Computed values

strontium copper phosphide SrCu₂P₄ in #139 by WC → calculated energy band gap 0.0 eV
CsHSe in #11 by r2SCAN → volume per atom 34 Å3/atom
Nb-Ru-Ni-Cu compound NbRuNiCu in #2 by rev-vdW-DF2 → electronic DOS in a window of about ±0.4 eV centered on the Fermi energy 0.429 states/eV per atom
aluminum nitride AlN, -2.25% (112̄0) biaxial strain, out-of-plane dimension fixed by PBEsol → E_strained − E_unstrained 16.49 meV atom⁻¹, mean biaxial stress (tension positive) -11.47 GPa
CaMg3H4N4 in P2 by PBEsol+D3(BJ) → wavenumber of the lowest-lying optical phonon at the Brillouin zone centre (negative if imaginary) 178.2 cm⁻¹
Y-Au-Ga compound Y₃Au₂Ga in #123 by r2SCAN → volume per atom 23 Å3/atom
BaO₈Si₂Sr₂Zn in #164 by DD-r²SCANH → calculated energy band gap 8.0 eV
Hg₃SeTe₂ in #44 by MS2 (remark: doubtful: it includes the strain energy of another functional's geometry) → ΔEf -0.2 eV per atom